Simulation summary

vdW-DF-cx gives Ta2YLaO8 [P2] a harmonic average of the effective mass of holes over crystal directions of 2.286 mₑ. PW91 predicts that Al2SrB2O7 [R32] (remark: doubtful) has a harmonic average of the effective mass of holes over crystal directions of 4.998 mₑ. WC predicts that B3PAs2 [Imm2] has a harmonic average of the effective mass of holes over crystal directions of 0.260 mₑ. LDA gives ScSbSe2Te [R3m] a harmonic average of the effective mass of holes over crystal directions of 0.679 mₑ, a Hill shear modulus of 23.55 GPa, a polycrystalline Young's modulus (Hill) of 58.98 GPa, an elastic stiffness coefficient c11 of 89.05 GPa and an elastic stiffness coefficient c12 of 29.71 GPa. PBEsol predicts that GeSc2Se4 [I-4m2] has a harmonic average of the effective mass of holes over crystal directions of 0.459 mₑ. RPBE predicts that Ca2AlTaO6 [I4/m] (at 4 GPa) (remark: doubtful) has a harmonic average of the effective mass of holes over crystal directions of 1.924 mₑ. PBE gives calcite-type ScBO3 (-2% biaxial strain in the (11-20) plane) (remark: doubtful) a harmonic average of the effective mass of holes over crystal directions of 1.504 mₑ. r²SCAN gives Zn2CdMgO4 [Pm] (+1.5% shear strain between [100] and [010]) a harmonic average of the effective mass of holes over crystal directions of 0.724 mₑ, a strain energy Es of 0.252 meV per atom and a shear stress σs of 0.449 GPa. revPBE predicts that Zn4SSe2Te [P3m1] (+2.4% biaxial strain in the (0001) plane, other dimensions held) has a harmonic average of the effective mass of holes over crystal directions of 0.281 mₑ. revPBE predicts that Ti3Pb2BaO9 [Cmmm] has a harmonic average of the effective mass of holes over crystal directions of 0.670 mₑ. PBEsol predicts that Ti2ZrHfO8 [Pm] (+2% uniaxial strain along [001], other dimensions held) (remark: doubtful) has a harmonic average of the effective mass of holes over crystal directions of 2.829 mₑ. GFN1-xTB (tight binding) gives an isolated sheet of MoWS2Se2 (+2.25% biaxial strain in its plane) a harmonic average of the effective mass of holes over crystal directions of 1.259 mₑ, a strain energy Es of 10.75 meV per atom and a mean in-plane 2D stress (positive = tensile) of 2.368 N/m. PBE gives ZnSiO3 [Ibam] (+2.4% uniaxial strain along [001]) a harmonic average of the effective mass of holes over crystal directions of 1.592 mₑ, a strain energy Es of 4.436 meV per atom and a σ (uniaxial, tension positive) of 4.180 GPa. GLLB-SC predicts that GeSi3O8 [C2] (+0.5% biaxial strain in the (001) plane) has a harmonic average of the effective mass of holes over crystal directions of 2.927 mₑ. PBE predicts that thortveitite-type In2Ge2O7 [C2/m] (at 6 GPa) (remark: doubtful) has a harmonic average of the effective mass of holes over crystal directions of 1.769 mₑ. revPBE gives In2PAs [F-43m] (remark: doubtful: the gap is so narrow that the bands may be inverted) a harmonic average of the effective mass of holes over crystal directions of 0.051 mₑ. PBEsol gives NbLiS3 [C2/m] a harmonic average of the effective mass of holes over crystal directions of 0.351 mₑ. WC gives PbSnZnCl6 [P312] (remark: doubtful) a harmonic average of the effective mass of holes over crystal directions of 0.627 mₑ. r2SCAN+rVV10 gives Zr5SrBa4O15 [Cmmm] (remark: doubtful) a harmonic average of the effective mass of holes over crystal directions of 1.285 mₑ. PBEsol predicts that ScBN2 [P3m1] (on the lattice of AlBN2) has a harmonic average of the effective mass of holes over crystal directions of 0.574 mₑ. LDA gives Cs3As [Fm-3m] a harmonic average of the effective mass of holes over crystal directions of 0.587 mₑ. r²SCAN gives Hf2SnBaO6 [P4/mmm] (remark: doubtful) a harmonic average of the effective mass of holes over crystal directions of 0.863 mₑ. PBE predicts that CdSc2O4 [Fd-3m] (remark: doubtful) has a harmonic average of the effective mass of holes over crystal directions of 0.887 mₑ. PBEsol predicts that CsCNO [Pnma] has a harmonic average of the effective mass of holes over crystal directions of 3.175 mₑ. SCAN gives Li2NbBiO6 [R-3] (+1.5% biaxial strain in the (0001) plane) a harmonic average of the effective mass of holes over crystal directions of 2.234 mₑ. LDA gives Pb3S2Se [P31m] a harmonic average of the effective mass of holes over crystal directions of 0.209 mₑ. PBE+D3(BJ) predicts that Mo4S6SeTe [Pm] has a harmonic average of the effective mass of holes over crystal directions of 0.873 mₑ. WC predicts that MgS [P63mc] has a harmonic average of the effective mass of holes over crystal directions of 0.734 mₑ. LDA gives Sn3CdO4 [P4mm] (on the lattice of MgSn3O4) (remark: doubtful: the gap is so narrow that the bands may be inverted) a harmonic average of the effective mass of holes over crystal directions of 0.788 mₑ. revPBE gives NaCsF2 [R-3m] (+0.5% biaxial strain in the (0001) plane) (remark: doubtful) a harmonic average of the effective mass of holes over crystal directions of 3.284 mₑ. r2SCAN+rVV10 predicts that Cd3Ga2SnO8 [Cm] (-1.2% biaxial strain in the (001) plane) (remark: doubtful) has a harmonic average of the effective mass of holes over crystal directions of 1.993 mₑ. LAK gives Cs2RbAsBr6 [Fm-3m] a harmonic average of the effective mass of holes over crystal directions of 1.139 mₑ.